Simulation summary

## cubic LaSb (space group F-43m, no. 216)
DFT-r2SCAN results
formation enthalpy: -1.0 eV/atom
expt.: LaSb (NaCl type, Fm-3m): formation enthalpy = -70.8 kcal/mol, or -1.54 eV/atom

## cubic TiCoPtAl (space group F-43m, no. 216)
BLYP results
V/N: 15 A^3/atom

## triclinic C6H5FN2 (space group P-1, no. 2)
HISS results
remark: doubtful
hole effective mass (harmonic mean over directions): 3.757 m_0

## orthorhombic La2NiCuSi4 (space group Amm2, no. 38)
DFT-r2SCAN results
mean density of states in a window of roughly ±0.2 eV centred on E_F: 0.266 states/eV per atom

## La2FeIr4Ge3 (space group P-4m2)
mBEEF results
remark: not the ground state; doubtful: it includes the strain energy of another functional's geometry
formation enthalpy: -0.8 eV/atom

## CaPdCuGa2 (space group I-4m2), at 2.5 GPa
DFT-HSE06 results
calculated bandgap: 0.0 eV

## monoclinic CuCdGaS3 (space group Cm, no. 8), P1 order with 57% unlike pairs
SevenNet-0 (machine-learned potential) results
formation enthalpy: -0.6 eV/atom

## NiRu (space group Pm-3m)
revTPSS results
mean density of states in a window of roughly ±0.2 eV centred on E_F: 1.137 states/eV per atom
Fermi-surface average of v_F: 4.309 10⁵ m/s

## Hg3MgS4 (space group Amm2), +3.6% shear strain between [001] and [010]
DFT-r2SCAN results
strain energy per atom: 2.432 meV atom⁻¹
shear stress: 0.861 GPa

## Ruddlesden-Popper Ba2SnO4 (space group I4/mmm, no. 139), at 3 GPa
DFT-HSE06 results
calculated lowest direct band-gap energy E_dir: 5.023 eV
median optical excitation energy: 10.77 eV

## trigonal Ba2SrFe3O9 (space group P-3m1, no. 164), +0.75% shear strain between [11-20] and [1-100]
DFT-HSE06 results
mean density of states in a window of roughly ±0.4 eV centred on E_F: 0.091 states/eV per atom
DOS spin polarization near E_F: 96.16 %
largest local spin magnetic moment μ_spin: 3.716 Bohr magnetons

## orthorhombic In6TaVO8 (space group Pmm2, no. 25), -1.6% biaxial strain in the (001) plane
DFT-HSE06 results
maximum first-shell bond length around tantalum: 1.863 Å
ε_⊥ (normal to the (001) plane): 2.174 %

## orthorhombic FePd2PtNi4 (space group Pmmm, no. 47), on the lattice of FeCo2PtNi4
DFT-PBEsol results
net magnetization: 0.7 μB/atom

## trigonal Pb5MgSe3Te3 (space group P3m1, no. 156), -3% biaxial strain in the (11-20) plane
PET-OMat-S (machine-learned potential) results
V/N: 30 A^3/atom

## tetragonal ordered In0.5Al0.5Ni (space group P4/mmm, no. 123)
DFT-HSE06 results
frequency of the lowest Γ-point optical mode (negative values denote imaginary frequencies): 123.4 cm⁻¹

## trigonal MgMnF6 (space group P312, no. 149)
WC results
V/N: 11 A^3/atom

## cubic ordered Hf0.5Zr0.5Rh2 (space group F-43m, no. 216)
DFT-r2SCAN results
mean density of states in a window of roughly ±0.2 eV centred on E_F: 0.991 states/eV per atom

## cubic TiCo (space group Pm-3m, no. 221), -1.2% uniaxial strain along [111]
vdW-DF results
mean density of states in a window of roughly ±0.2 eV centred on E_F: 1.125 states/eV per atom
Fermi-surface average of v_F: 3.048 10⁵ m/s
DOS spin polarization near E_F: 20.55 %
largest local spin magnetic moment μ_spin: 0.827 Bohr magnetons
strain energy per atom: 1.152 meV atom⁻¹
longitudinal stress in uniaxial tension (+) or compression (−): -1.954 GPa

## trigonal ordered Cs0.5Rb0.5Te0.5Se0.5 (space group P3m1, no. 156)
DFT-r2SCAN results
V/N: 47 A^3/atom

## triclinic CH7Ga3O (space group P-1, no. 2), -3.6% biaxial strain in the (010) plane
HSE06+D3(BJ) results
remark: doubtful
conduction-band effective mass: 1.02 m_0

## tetragonal TiPdHg2 (space group P4/mmm, no. 123)
PET-OMat-S (machine-learned potential) results
remark: not the ground state
elastic stiffness coefficient c44: 48.55 GPa
ν_H: 0.379
polycrystalline P-wave velocity: 3.456 km/s
shear sound speed (polycrystalline): 1.524 km/s
Debye temperature Θ_D from the average sound velocity: 192.6 K

## triclinic C12H24P2Te2 (space group P-1, no. 2)
rVV10 results
formation enthalpy: -0.1 eV/atom

## tetragonal Sc2SSe2 (space group I41md, no. 109), at 2 GPa
DFT-HSE06 results
calculated lowest direct band-gap energy E_dir: 3.044 eV
median optical excitation energy: 6.224 eV

## triclinic Rb2Hg3Sn2S8 (space group P-1, no. 2)
DFT-r2SCAN results
a-axis length: 6.776 Å
unit cell dimension b: 7.999 Å
c: 9.239 Å
calculated density: 4.760 g/cc
average nearest-neighbour interatomic distance: 2.538 Å
expt.: Rb2Hg3Sn2S8 (monoclinic): density = 4.77 g/cm³ (from X-ray cell)

## tetragonal BeNa2GeS4 (space group I-4, no. 82), on the lattice of BeAg2GeS4
DFT-HSE06 results
threshold energy for strong absorption (10 per micrometer): 4.748 eV
optical reflectivity at a wavelength of 589 nm: 13.21 %
optical constant n at 589 nm: 2.142
extinction coefficient κ (λ = 589 nm): 0.000
optical constant n at 193 nm: 2.656
extinction coefficient κ (λ = 193 nm): 1.165

## SiH2F2 (space group C2/c)
RPA@r2SCAN results
formation enthalpy: -1.6 eV/atom

## trigonal InMnGaBr6 (space group P312, no. 149)
DFT (LDA) results
frequency of the lowest Γ-point optical mode (negative values denote imaginary frequencies): 34.72 cm⁻¹

## monoclinic Ta2SnO6 (space group C2/c, no. 15), -3% biaxial strain in the (010) plane
PET-OMAD-S (machine-learned potential) results
strain energy per atom: 13.42 meV atom⁻¹
half-trace of the in-plane stress tensor (compression negative): -5.681 GPa

## orthorhombic NbVO4 (space group Pmc21, no. 26)
DFT-HSE06 results
remark: doubtful
calculated bandgap: 2.4 eV

## tetragonal ScCu4As2 (space group P42/mnm, no. 136)
optPBE-vdW results
V/N: 15 A^3/atom

## Mn (space group P63/mmc), at 10 GPa
DFT-r2SCAN results
a-axis length: 2.435 Å
c: 11.83 Å
calculated density: 9.010 g/cc
average nearest-neighbour interatomic distance: 2.418 Å
min. Mn–1NN distance: 2.414 Å
maximum first-shell bond length around manganese: 2.435 Å
expt.: Mn (alpha, I-43m) at ambient pressure: density = 7.44 g/cm³ (293 K)

## triclinic C7H3ClN2O2 (space group P-1, no. 2), +2.25% biaxial strain in the (001) plane, other dimensions held
DD-RSH-CAM results
calculated bandgap: 5.9 eV